r2SCAN+rVV10//rev-vdW-DF2 predicts that cyclo[C(CH2)CHCHCHCHCH] adsorbed on Mo(110) precovered with 9.1 O per nm² (1.75 nm² surface supercell) (remark: the same calculation in rev-vdW-DF2 missed its lab check on clean surfaces; the clean surface's cell may differ in width) has a change in adsorbate binding energy from the clean surface (positive = weakened, negative = strengthened) of 1.53 eV.
ωB97X-D3(BJ) predicts that gaseous Nb(OEt)2⁻ (triplet, anion of: diethoxoniobium) has a ZPE of 3.797 eV.
HSE06-D3(BJ)//r2SCAN+rVV10 gives the etch step (*Si)SiI3 + I(g) → *Si• + SiI4(g) (I• breaking the last Si-Si back bond; once the site has reacted with 2 HI) on silicon (100)-(2×1) with a single hydrogen on each dimer atom (surface unit cell of 1.18 nm²) (remark: this method missed its lab check on barriers; a barrierless path may exist; a lower path may exist; its electronic state is in doubt; other bonds change too; semilocal DFT tends to lower or remove radicals' barriers) an activation energy from the adsorbed state of 1.45 eV and a reverse activation barrier relative to the adsorbed products of 2.09 eV.
r2SCAN predicts that Na-doped rocksalt Zn0.67Mg0.33O with 4.17% cation substitution and charge-compensating vacancies on 2.08% of the oxygen sites (zero external stress, random alloy modelled by one Zn30Mg16Na2O47 SQS) (remark: not checked against measurements) has an a of 4.256 Å.
r2SCAN+rVV10 gives one Ar atom in a-SiCN:H with 21 at.% H (modeled as Si46N32C26H28) (saddle point at one cell's bottleneck, ring of 6 Si + 3 C + 3 N, center 0.64 Å from the closest atom of the pristine glass, closest contact d(Ar–H) = 2.30 Å) (remark: the glass is a bond-switching model; bonds of the glass change) a Bader charge on Ar of -0.08 e, a largest single-atom displacement of the glass network of 1.67 Å, a strain energy stored in the glass of 2.34 eV and a ΔE_strain remaining in the host after gas removal of 1.32 eV.
RPBE on rescaled rev-vdW-DF2 geometries predicts that Cl substituting for one Rh atom 0.7 Å beneath the stepped Rh(211) surface (structural relaxation displaces chlorine from the site) (remark: the same calculation in rev-vdW-DF2 missed its lab check on pure metals; metastable, as the impurity lies lower away from the site) has a ΔE for host + HCl(g) → host with Cl replacing one Rh + ½ H2(g) + Rh(s) of 0.40 eV and an E_segr from a like site at 4.5 Å depth to this site (negative if exothermic) of -3.57 eV.
rev-vdW-DF2 predicts that CH3NCCH* → CH3N* + CHC* on Al-terminated RuAl(100) has a length of the breaking C-N bond in the transition state of 2.17 Å, a magnitude of the TS imaginary frequency with the slab atoms held fixed of 130 cm⁻¹, a total net Bader charge of the adsorbed species in the TS geometry of -2.76 e and a ZPVE correction to the forward barrier height of -0.10 eV.
RPBE on rescaled r2SCAN geometries predicts that hydrogen trapped by the nickel vacancy in NiAl (nickel monoaluminide) (#221) (remark: not checked against measurements) has a log₁₀ cv for 50% H trapping at 100 °C (cv in vacancies per host atom) of -5.2, a log₁₀ cv for 50% H trapping at 400 °C (cv in vacancies per host atom) of -3.1 and a log₁₀ cv for 50% H trapping at 800 °C (cv in vacancies per host atom) of -2.1.
r2SCAN+rVV10 predicts that the band of the O-H stretch of hydrogen-bonded OH bonded to In and Zn (one mode per cell) on amorphous InGaZnO4 slab bearing 6.9 OH per square nanometer of surface (1.2 nm² supercell) (remark: such values missed their lab check in r2SCAN+rVV10; one small patch, and a learned potential made the glass) has a harmonic frequency of 3684 cm⁻¹ and an ω_harm (D in place of H) of 2683 cm⁻¹.
LAK on r2SCAN geometries gives an O atom (bonded to 2 In, 1 Ga and 1 Zn; 2.89 Å from the defect) at interstitial H (charge -1; as H on metal; nearest metals In at 1.9 Å, In at 1.9 Å, Ga at 2.7 Å, Zn at 3.0 Å and Zn at 3.0 Å) in amorphous In-Ga-Zn oxide (In:Ga:Zn = 3:1:1) (remark: such values missed their lab check; a learned potential made the glass; usually not the lowest form at this charge; includes a lasting rearrangement of the glass) a ¹⁷O NMR quadrupolar coupling parameter C_Q of 2.58 MHz.
PBE0-D3(BJ)//ωB97X-D3(BJ) predicts that the dissociation of an isolated TaF2(OH) molecule into TaF(OH) and F⁻ upon capture of a free electron (remark: not checked against measurements; a ground state's spin is unsure) has a thermochemical threshold Eth(0 K) of 3.15 eV.
r2SCAN+rVV10 gives a short-circuited Au(111)/Hf0.5Zr0.5O2(001)/Au(111) capacitor with a polar Pca2_1 film (8 cation planes thick, ordered alloy, fcc Au strained to fit the film, abrupt single-domain model, polarization counted from cubic fluorite, at the interface that the polarization points away from) (remark: not checked against measurements; an electrode reconstructed; the film reconstructed here) a film–electrode spacing, measured from the outermost cations to the first electrode plane of 3.29 Å, a buckling of the first electrode layer of 0.10 Å, an areal Bader charge density of the nearer half of the electrode of 1.79 e/nm², a mean Bader charge on the outermost oxygen atoms of the film of -1.21 e and a maximum O–cation rumpling at the film's termination (positive for O outward) of 1.23 Å.
HSE06 on r2SCAN geometries gives an In atom (neighbours O at 2.14, 2.14, 2.15, 2.16 and 2.18 Å; nearest metal Zn at 2.93 Å; 4.56 Å from the defect) at an O vacancy (charge +1; the missing O was bonded to 2 In and 1 Zn; nearest metals In at 2.0 Å, In at 2.1 Å, Zn at 2.3 Å, Zn at 2.9 Å and Ga at 3.6 Å) in amorphous mixed oxide of indium, gallium and zinc in the atomic proportions 2:1:2 (remark: not checked against measurements; a learned potential made the glass; it may ionize in a larger cell; this method's Ga and In couplings were 30 to 70% too small in two measured radicals; the isotropic part lacks core polarization; this form is never the stable one in HSE06) an a_iso(¹¹⁵In) of 108 MHz, an A_min(¹¹⁵In) (hyperfine principal value of smallest magnitude) of 107 MHz, an intermediate-magnitude principal value of the ¹¹⁵In hyperfine tensor of 108 MHz and an A_max(¹¹⁵In) (hyperfine principal value of largest magnitude) of 109 MHz.
transition-state theory on HSE06-D3(BJ)//r2SCAN+rVV10 predicts that (2,4-dimethylpentadienyl)(ethylcyclopentadienyl)ruthenium adsorbed on a full inhibitor layer of (dimethylamino)trimethylsilane (bound by SiMe3(NMe2) + H* → SiC3H9* + C2H7N; 2.8 per nm²), less one molecule per cell, on amorphous SiO2 surface bearing 4.1 OH groups per nm² (1.45 nm² surface unit cell) (remark: not checked against measurements; one patch of a glass that a learned potential made; the slab has a lower form; with estimated vibrations) has an Arrhenius activation energy of molecular desorption at 250 °C of 0.75 eV, a log10 k_des (k_des in s⁻¹) for desorption of the intact molecule at 150 °C of 9.9, a log10 k_des (k_des in s⁻¹) for desorption of the intact molecule at 250 °C of 11.7 and a log10 k_des (k_des in s⁻¹) for desorption of the intact molecule at 350 °C of 12.8.
r2SCAN gives an H atom (of a hydroxyl; nearest O at 0.988 and 1.82 Å; its O has Ga at 1.89 Å (which has 3 O), Ga at 1.95 Å (4 O)) at an O vacancy holding two H (charge +2; as one H on metal and a hydroxyl; the missing O was bonded to 1 Ga and 3 Zn; nearest metals Ga at 1.7 Å, Zn at 2.0 Å, Zn at 2.1 Å, Zn at 2.4 Å and Ga at 3.3 Å) in amorphous mixed oxide of indium, gallium and zinc in the atomic proportions 1:3:6 (remark: such values missed their lab check, which had only other elements; a learned potential made the glass; includes a lasting rearrangement of the glass) a ²H C_Q of 0.228 MHz and a η (EFG) of 0.11.
r2SCAN gives a single Mg atom inserted into an organosilicate glass network (SiCOH) with a 2:3 ratio of methyl groups to Si atoms (total cell charge +2, mean over cells of the lowest-energy site) (remark: the glass is a bond-switching model) a Bader charge of Mg of 1.78 e and a total magnetic moment of 0 μ_B.
transition-state theory on rev-vdW-DF2//r2SCAN+rVV10 gives the reaction [CHO2]* + HfCp(NMe2)3 → NMe2* + [CHO2]Hf(C5H5)(NMe2)2* (HfCp(NMe2)3 = (cyclopentadienyl)tris(dimethylamido)hafnium) at a full inhibitor layer of HCOOH (bound by HCOOH → CHO2* + ½ H2; 7.4 per nm²), less one molecule per cell, on bare W(110) (1.48 nm² cell, gas at 10 Pa) (remark: not checked against measurements; an unconfirmed saddle; with estimated vibrations) a log10 of the net rate per site in s⁻¹ at 150 °C, ignoring competing reactions of -29.4, a log10 of the net rate per site in s⁻¹ at 250 °C, ignoring competing reactions of -25.1 and a log10 of the net rate per site in s⁻¹ at 350 °C, ignoring competing reactions of -22.2.
a collision-limit estimate on ωB97M-V//PBE0-D3(BJ) predicts that the gas-phase reaction [InH2(NMe2)]2 → 2 InH2(NMe2) (remark: not checked against measurements) has a common logarithm of an upper bound on the high-pressure-limit rate constant in s⁻¹ at 200 °C of -2.6, a common logarithm of an upper bound on the high-pressure-limit rate constant in s⁻¹ at 300 °C of 1.2 and a common logarithm of an upper bound on the high-pressure-limit rate constant in s⁻¹ at 400 °C of 3.9.
B3LYP-D4/C-PCM gives the first transition state in the aqueous cleavage of the In-O bond of In(OH)2(H2O)-OGa(OH)2(H2O) (a cluster model of an oxide of In, Ga, Zn or Sn, such as IGZO or ITO) by HCl (3 further explicit waters, etchant at 1 mol/L, its parts already together, a path on which the metal first binds the new group; at this point: In-Cl forms) an indium–oxygen separation along the bond to the leaving group of 2.158 Å, an imag. freq. (abs. value) of 63 cm⁻¹, a r(In–Cl, forming) of 3.291 Å and an entering group–reaction centre–leaving group angle of 142 degrees.
HSE06 on r2SCAN geometries gives an O atom (bonded to 2 Ga and 1 Zn; 3.29 Å from the defect) at interstitial H (charge -1; as H on metal; nearest metals Zn at 1.7 Å, Zn at 2.0 Å, Zn at 2.2 Å, Zn at 3.0 Å and Ga at 3.2 Å) in amorphous Ga-Zn-O with Ga:Zn = 1:5 (remark: such values missed their lab check; a learned potential made the glass; usually not the lowest form at this charge) a ¹⁷O NMR quadrupolar coupling parameter C_Q of 5.34 MHz.
r2SCAN predicts that an O atom (bonded to 4 In at 2.15 to 2.38 Å) in amorphous In2O3 (pristine, quenched model 4) (remark: such values missed their lab check; a learned potential made the glass) has a ¹⁷O NMR quadrupolar coupling parameter C_Q of -2.75 MHz and a η (EFG) of 0.54.
r2SCAN + spin-orbit coupling + Boltzmann transport with a constant mean free path gives monoclinic Nb6C5 (r²SCAN meta-GGA geometry, axes labelled b, a, c from longest to shortest) (remark: not checked against measurements) a three-axis-averaged transverse orbital Δρ/ρ(0) at Bℓ = 100 T nm (ℓ the mean free path) of 2.1 %, a three-axis-averaged transverse orbital Δρ/ρ(0) at Bℓ = 1000 T nm (ℓ the mean free path) of 70 %, an orbital contribution to the longitudinal magnetoresistance at Bλ = 100 T nm, averaged over x, y and z of 0.88 % and an orbital contribution to the longitudinal magnetoresistance at Bλ = 1000 T nm, averaged over x, y and z of 20 %.
B3LYP-D4/C-PCM gives the second transition state in the aqueous cleavage of the Si-N bond of Si(OSiH3)(NH2)2-NHSiH3 (a cluster model of silicon oxynitride) by H3PO4 (3 further explicit waters, etchant at 1 mol/L, associative path; at this point: H transfer) a silicon–nitrogen separation along the bond to the leaving group of 1.734 Å and an imag. freq. (abs. value) of 331 cm⁻¹.
PBEsol gives CrB-type niobium monoboride (#63) (remark: not checked against measurements) a Sharvin conductance per unit area through the (111) plane of 0.519 ×10¹⁵ S/m² and a mean ballistic G/A, averaged over all planes of 0.537 ×10¹⁵ S/m².